Calculated properties

Crystal & System & Method & Remark & Result \\
\hline
the aqueous oxidation of the Ge-Ge bond of GeH(SiH3)2-GeH3 (a cluster model of SiGe) by HO2⁻ & 3 further explicit waters, etchant at 1 mol/L, an alternative to the lowest path found, one-step oxidation & ωB97M-V/C-PCM//B3LYP-D4 & this method missed its lab check; ωB97M-V's barriers for Ge and SiGe are far above those from measured etch rates & Gibbs energy barrier at 25 °C (largest rise from the reactants or any minimum reached first) 108.9 kJ/mol \\
the aqueous cleavage of the Ge-Si bond of Ge(OH)2F-SiH3 (a cluster model of SiGe) by HF2⁻ & 3 further explicit waters, etchant at 1 mol/L, associative path & r2SCAN-D4/SMD//B3LYP-D4 & this method missed its lab check; B3LYP-D4 and ωB97M-V disagree, so the saddle may be misplaced; ωB97M-V's barriers for Ge and SiGe are far above those from measured etch rates & Gibbs energy barrier at 25 °C (largest rise from the reactants or any minimum reached first) 145.0 kJ/mol; log10 of the Eyring rate per bond in s⁻¹ (25 °C, 1 mol/L of etchant) -12.6 \\
Si–Si bond rupture on H₂O attack in aqueous medium (silicon represented by the cluster SiH(SiH3)F–SiH3) & pure water, 3 explicit water molecules added, associative alternative to the lowest pathway identified & r2SCAN-D4/SMD//B3LYP-D4 & this method missed its lab check & Gibbs energy barrier at 25 °C (largest rise from the reactants or any minimum reached first) 91.8 kJ/mol \\
Ge–O hydrolysis (cluster: Ge(OH)2F-OGe(OH)3, model for: GeO2, reagent and solvent: water) & +3 explicit H2O, pure H2O, associative & ωB97M-V/C-PCM//B3LYP-D4 & this method missed its lab check & Gibbs energy barrier at 25 °C (largest rise from the reactants or any minimum reached first) 18.3 kJ/mol; log10 of the Eyring rate per bond in s⁻¹ (25 °C, in pure water) 9.6 \\
Si–N bond cleavage by H2O, aided by H2PO4⁻(aq), in the Si(NHSiH3)3-NH2 cluster model of silicon nitride & with 3 extra explicit water molecules and 1 M etchant, via an associative route other than the lowest route identified & ωB97M-V/SMD//B3LYP-D4 & this method missed its lab check; ωB97M-V's Si-N barriers are far below those from measured etch rates & Gibbs energy barrier at 25 °C (largest rise from the reactants or any minimum reached first) 67.4 kJ/mol \\
the aqueous oxidation of the Ge-Si bond of GeH(SiH3)2-SiH3 (a cluster model of SiGe) by HO2⁻ & 3 further explicit waters, etchant at 1 mol/L, an alternative to the lowest path found, multistep oxidation & ωB97M-V/C-PCM//B3LYP-D4 & this method missed its lab check; ωB97M-V's barriers for Ge and SiGe are far above those from measured etch rates & Gibbs energy barrier at 25 °C (largest rise from the reactants or any minimum reached first) 43.5 kJ/mol \\
H3PO4-induced splitting of Si(OH)3-OSiH3 (SiO2 model cluster) at its Si–O bond under aqueous conditions & with 3 extra explicit water molecules and 1 M etchant, via an associative route other than the lowest route identified & LC-ωPBE-D3(BJ)/SMD//B3LYP-D4 & this method missed its lab check & Gibbs energy barrier at 25 °C (largest rise from the reactants or any minimum reached first) 83.2 kJ/mol \\
aqueous cleavage of the Si-O bond of Si(OPO(OH)2)(OSiH3)2-OSiH3 (a cluster model of SiO2) by water (helped by H3PO4) & associative pathway, 3 additional explicit waters, etchant concentration 1 mol/L & LC-ωPBE-D3(BJ)/SMD//B3LYP-D4 & this method missed its lab check & Gibbs energy barrier at 25 °C (largest rise from the reactants or any minimum reached first) 46.6 kJ/mol; log10 of the Eyring rate per bond in s⁻¹ (25 °C, 1 mol/L of etchant) 4.6 \\
H3PO4-mediated hydrolytic scission of the Si–O bond in aqueous Si(OH)3-OHf(OH)3 (a molecular model of hafnium silicate) & associative pathway, 3 additional explicit waters, etchant concentration 1 mol/L & LC-ωPBE-D3(BJ)/SMD//B3LYP-D4 & this method missed its lab check; the metal has fewer neighbors than in many solids, so may react far more easily than its film; the metal may hold too few waters; forms with a further bridge, which can be much lower, were left out & Gibbs energy barrier at 25 °C (largest rise from the reactants or any minimum reached first) 81.7 kJ/mol; log10 of the Eyring rate per bond in s⁻¹ (25 °C, 1 mol/L of etchant) -1.5 \\
Hf-O bond breaking by F⁻(aq) in HfO2 modeled as a Hf(OH)3-OHf(OH)3 cluster & no further explicit waters, etchant at 1 mol/L, a path on which the metal first binds the new group & r2SCAN-D4/SMD//B3LYP-D4 & this method missed its lab check; the metal has fewer neighbors than in many solids, so may react far more easily than its film; the metal may hold too few waters; with so few waters the separated reactants lie too high, so the etchant seems too reactive; ωB97M-V's barriers on metals are below measured ones; forms with a further bridge, which can be much lower, were left out & Gibbs energy barrier at 25 °C (largest rise from the reactants or any minimum reached first) 98.3 kJ/mol; log10 of the Eyring rate per bond in s⁻¹ (25 °C, 1 mol/L of etchant) -4.4 \\
HF2⁻ attack on a SiH(GeH3)2-GeH3 cluster representing SiGe with Si–Ge bond rupture in aqueous medium & associative pathway, 3 additional explicit waters, etchant concentration 1 mol/L & ωB97M-V/SMD//B3LYP-D4 & this method missed its lab check; rough, as its top isn't a saddle; ωB97M-V's barriers for Ge and SiGe are far above those from measured etch rates & Gibbs energy barrier at 25 °C (largest rise from the reactants or any minimum reached first) 88.7 kJ/mol; log10 of the Eyring rate per bond in s⁻¹ (25 °C, 1 mol/L of etchant) -2.8; log10 of the second-order Eyring rate constant per bond in L mol⁻¹ s⁻¹ (25 °C, dilute limit) -2.8 \\
the aqueous cleavage of the Si-H bond of Si(GeH3)2(OH)-H (a cluster model of SiGe) by F⁻ & 3 further explicit waters, etchant at 1 mol/L, associative path & PBE0-D3(BJ)/SMD//B3LYP-D4 & this method missed its lab check; rough, as its top isn't a saddle & Gibbs energy barrier at 25 °C (largest rise from the reactants or any minimum reached first) 89.3 kJ/mol; log10 of the Eyring rate per bond in s⁻¹ (25 °C, 1 mol/L of etchant) -2.8 \\
the aqueous cleavage of the Si-H bond of SiH(SiH3)2-H (a cluster model of silicon) by HF2⁻ & no further explicit waters, etchant at 1 mol/L, associative path & LC-ωPBE-D3(BJ)/SMD//B3LYP-D4 & this method missed its lab check; with so few waters the separated reactants lie too high, so the etchant seems too reactive & Gibbs energy barrier at 25 °C (largest rise from the reactants or any minimum reached first) 91.0 kJ/mol; log10 of the Eyring rate per bond in s⁻¹ (25 °C, 1 mol/L of etchant) -3.1 \\
aqueous cleavage of the Ge-H bond of GeH(GeH3)2-H (a cluster model of germanium) by F⁻ with NH4⁺ & extra explicit H2O: 3, etchant: 1 mol/L, preassociated, pathway: direct, no adduct & ωB97M-V/C-PCM//B3LYP-D4 & this method missed its lab check; ωB97M-V's barriers for Ge and SiGe are far above those from measured etch rates & Gibbs energy barrier at 25 °C (largest rise from the reactants or any minimum reached first) 163.6 kJ/mol; log10 of the Eyring rate per bond in s⁻¹ (25 °C, 1 mol/L of preassociated etchant) -15.9 \\
the aqueous cleavage of the B-O bond of B(OH)2-OSi(OH)3 (a cluster model of borosilicate glass) by water (helped by NH4⁺) & 3 further explicit waters, etchant at 1 mol/L, an alternative to the lowest path found, associative path & ωB97M-V/C-PCM//B3LYP-D4 & this method missed its lab check & Gibbs energy barrier at 25 °C (largest rise from the reactants or any minimum reached first) 78.8 kJ/mol \\
aqueous-phase Si–O bond scission in the SiO2 cluster model Si(OH)3-OSi(OH)3 by HO2⁻ without O–O cleavage in the anion & associative pathway, 3 additional explicit waters, etchant concentration 1 mol/L & PBE0-D3(BJ)/SMD//B3LYP-D4 & this method missed its lab check & Gibbs energy barrier at 25 °C (largest rise from the reactants or any minimum reached first) 64.6 kJ/mol; log10 of the Eyring rate per bond in s⁻¹ (25 °C, 1 mol/L of etchant) 1.5 \\